Simulation summary

Compound	Symmetry	Functional	Remark	Result
Ru2Y5O12	C2/m	r²SCAN	-	elongation of the equilibrium shape 1.17; flatness of the equilibrium shape 1.15; share of the equilibrium shape on its main form of face 48 %; mean surface energy of the equilibrium shape 1.254 J/m²; formation energy of a 5 nm particle -2.873 eV per atom; sphericity of the equilibrium shape 0.89
BiLa2Te	I4_1/amd	r2SCAN+rVV10	-	elongation of the equilibrium shape 1; flatness of the equilibrium shape 1.007; mean surface energy of the equilibrium shape 0.62 J/m²; formation energy of a 5 nm particle -1.397 eV per atom
Bi6Tl2Ca5	Pbam	r2SCAN+rVV10	-	elongation of the equilibrium shape 1.12; flatness of the equilibrium shape 1.15; share of the equilibrium shape on its main form of face 35 %; mean surface energy of the equilibrium shape 0.61 J/m²; formation energy of a 5 nm particle -0.543 eV per atom; sphericity of the equilibrium shape 0.94
Sc7SbSe5	Cmcm	r2SCAN+rVV10	-	elongation of the equilibrium shape 1.18; flatness of the equilibrium shape 1.014; mean surface energy of the equilibrium shape 0.88 J/m²; formation energy of a 5 nm particle -1.451 eV per atom; sphericity of the equilibrium shape 0.88
Cd2CuBSe4	I-4	r2SCAN+rVV10	-	elongation of the equilibrium shape 1; mean surface energy of the equilibrium shape 0.49 J/m²; formation energy of a 5 nm particle -0.336 eV per atom; share of the equilibrium shape on {001} 0.0 %
CrMn3Se6	R-3	r2SCAN+rVV10	-	elongation of the equilibrium shape 1; flatness of the equilibrium shape 1.16; mean surface energy of the equilibrium shape 0.62 J/m²; formation energy of a 5 nm particle -0.665 eV per atom; sphericity of the equilibrium shape 0.92
Th3Si2	P4/mbm	r²SCAN	-	elongation of the equilibrium shape 1; flatness of the equilibrium shape 1.026; share of the equilibrium shape on its main form of face 32 %; mean surface energy of the equilibrium shape 1.37 J/m²; formation energy of a 5 nm particle -0.409 eV per atom; sphericity of the equilibrium shape 0.96
rock-salt SrO	Fm-3m	r²SCAN	-	elongation of the equilibrium shape 1; flatness of the equilibrium shape 1; share of the equilibrium shape on its main form of face 100 %; mean surface energy of the equilibrium shape 0.624 J/m²; formation energy of a 5 nm particle -2.876 eV per atom; sphericity of the equilibrium shape 0.81
V4Ba3O13	C2/c	r²SCAN	-	elongation of the equilibrium shape 1.06; flatness of the equilibrium shape 1.26; share of the equilibrium shape on its main form of face 33 %; mean surface energy of the equilibrium shape 0.48 J/m²; formation energy of a 5 nm particle -2.886 eV per atom; sphericity of the equilibrium shape 0.883
SnIn2CdAs4	I-42m	r2SCAN+rVV10	-	elongation of the equilibrium shape 1.01; flatness of the equilibrium shape 1; mean surface energy of the equilibrium shape 0.72 J/m²; formation energy of a 5 nm particle -0.110 eV per atom; sphericity of the equilibrium shape 0.94; share of the equilibrium shape on {001} 0.6 %
Ga2NiCe	Cmmm	r²SCAN	-	elongation of the equilibrium shape 1.15; flatness of the equilibrium shape 1.03; mean surface energy of the equilibrium shape 1.271 J/m²; formation energy of a 5 nm particle -0.451 eV per atom; sphericity of the equilibrium shape 0.93
AlY4N3	P6_3/mmc	r²SCAN	-	elongation of the equilibrium shape 1.09; flatness of the equilibrium shape 1; mean surface energy of the equilibrium shape 1.48 J/m²; formation energy of a 5 nm particle -1.311 eV per atom; sphericity of the equilibrium shape 0.95
Zn4Ba9N	I4/m	r2SCAN+rVV10	-	elongation of the equilibrium shape 1.02; flatness of the equilibrium shape 1; share of the equilibrium shape on its main form of face 20 %; mean surface energy of the equilibrium shape 0.51 J/m²; formation energy of a 5 nm particle -0.063 eV per atom; sphericity of the equilibrium shape 0.97
Sc4SeS2	R-3m	r²SCAN	-	elongation of the equilibrium shape 1.13; flatness of the equilibrium shape 1; share of the equilibrium shape on its main form of face 97 %; mean surface energy of the equilibrium shape 0.72 J/m²; formation energy of a 5 nm particle -1.594 eV per atom; sphericity of the equilibrium shape 0.81
MnCrB2	Amm2	r²SCAN	-	elongation of the equilibrium shape 1.02; flatness of the equilibrium shape 1.025; mean surface energy of the equilibrium shape 2.81 J/m²; formation energy of a 5 nm particle -0.244 eV per atom; sphericity of the equilibrium shape 0.92
SnSc3O	P4/mbm	r²SCAN	-	elongation of the equilibrium shape 1; flatness of the equilibrium shape 1.03; share of the equilibrium shape on its main form of face 48 %; mean surface energy of the equilibrium shape 1.14 J/m²; formation energy of a 5 nm particle -1.470 eV per atom; sphericity of the equilibrium shape 0.95
MoY3O6	R-3	r2SCAN+U	-	elongation of the equilibrium shape 1; flatness of the equilibrium shape 1.05; mean surface energy of the equilibrium shape 1.46 J/m²; formation energy of a 5 nm particle -3.302 eV per atom; sphericity of the equilibrium shape 0.93
NbSi	Cmcm	r2SCAN+rVV10	-	elongation of the equilibrium shape 1.19; flatness of the equilibrium shape 1.05; share of the equilibrium shape on its main form of face 78 %; mean surface energy of the equilibrium shape 1.737 J/m²; formation energy of a 5 nm particle -0.398 eV per atom; sphericity of the equilibrium shape 0.87
CuYAs2	P4/nmm	r²SCAN	-	elongation of the equilibrium shape 1; flatness of the equilibrium shape 1.03; mean surface energy of the equilibrium shape 0.938 J/m²; formation energy of a 5 nm particle -0.791 eV per atom; sphericity of the equilibrium shape 0.93
α-MoB	-	r²SCAN	-	elongation of the equilibrium shape 1.03; flatness of the equilibrium shape 1; mean surface energy of the equilibrium shape 2.88 J/m²; formation energy of a 5 nm particle -0.286 eV per atom; sphericity of the equilibrium shape 0.93
In4SbAs3	P-43m	r2SCAN+rVV10	-	elongation of the equilibrium shape 1; flatness of the equilibrium shape 1; share of the equilibrium shape on its main form of face 95 %; mean surface energy of the equilibrium shape 0.638 J/m²; formation energy of a 5 nm particle -0.147 eV per atom; sphericity of the equilibrium shape 0.92
Ta2Ba3S7	I4/mmm	r2SCAN+rVV10	-	elongation of the equilibrium shape 1; flatness of the equilibrium shape 1.316; share of the equilibrium shape on its main form of face 39 %; mean surface energy of the equilibrium shape 0.63 J/m²; formation energy of a 5 nm particle -1.732 eV per atom; sphericity of the equilibrium shape 0.89
W3Ta4Ti	Pmmm	r²SCAN	-	elongation of the equilibrium shape 1; flatness of the equilibrium shape 1.017; mean surface energy of the equilibrium shape 2.89 J/m²; formation energy of a 5 nm particle 0.329 eV per atom; sphericity of the equilibrium shape 0.94
Nb2Sr3O7	I4/mmm	r²SCAN	-	elongation of the equilibrium shape 1; flatness of the equilibrium shape 1.15; share of the equilibrium shape on its main form of face 29 %; mean surface energy of the equilibrium shape 1.05 J/m²; formation energy of a 5 nm particle -2.951 eV per atom; sphericity of the equilibrium shape 0.92
Sc2Ir3Si4	Cmce	r²SCAN	-	elongation of the equilibrium shape 1.02; flatness of the equilibrium shape 1.11; share of the equilibrium shape on its main form of face 30 %; mean surface energy of the equilibrium shape 1.695 J/m²; formation energy of a 5 nm particle -0.782 eV per atom; sphericity of the equilibrium shape 0.96
MnNi2	I41/amd	r²SCAN	-	elongation of the equilibrium shape 1; flatness of the equilibrium shape 1.04; mean surface energy of the equilibrium shape 2.205 J/m²; formation energy of a 5 nm particle 0.006 eV per atom; sphericity of the equilibrium shape 0.96
MoCeO4	C2/c	r²SCAN	-	elongation of the equilibrium shape 1.19; flatness of the equilibrium shape 1.14; share of the equilibrium shape on its main form of face 20 %; mean surface energy of the equilibrium shape 0.872 J/m²; formation energy of a 5 nm particle -2.770 eV per atom; sphericity of the equilibrium shape 0.93
Ag2PS3	P2_1/c	r2SCAN+rVV10	with most of the surface rearranged	elongation of the equilibrium shape 1.083; flatness of the equilibrium shape 1.01; share of the equilibrium shape on its main form of face 28 %; mean surface energy of the equilibrium shape 0.42 J/m²; formation energy of a 5 nm particle -0.187 eV per atom; sphericity of the equilibrium shape 0.92
Hf2Al	I4/mcm	r2SCAN+rVV10	-	elongation of the equilibrium shape 1; flatness of the equilibrium shape 1.018; mean surface energy of the equilibrium shape 2.18 J/m²; formation energy of a 5 nm particle 0.031 eV per atom; sphericity of the equilibrium shape 0.97
Eu4SrO5	I4/m	r²SCAN	-	elongation of the equilibrium shape 1; flatness of the equilibrium shape 1; mean surface energy of the equilibrium shape 0.63 J/m²; formation energy of a 5 nm particle -2.910 eV per atom; sphericity of the equilibrium shape 0.81; share of the equilibrium shape on {001} 33 %
Rh2Zr4N	Fd-3m	r²SCAN	-	elongation of the equilibrium shape 1; flatness of the equilibrium shape 1; mean surface energy of the equilibrium shape 2.076 J/m²; formation energy of a 5 nm particle -0.839 eV per atom; sphericity of the equilibrium shape 0.99
Rh3Sc2Li	P-3m1	r²SCAN	-	elongation of the equilibrium shape 1.03; flatness of the equilibrium shape 1; mean surface energy of the equilibrium shape 1.793 J/m²; formation energy of a 5 nm particle -0.569 eV per atom; sphericity of the equilibrium shape 0.97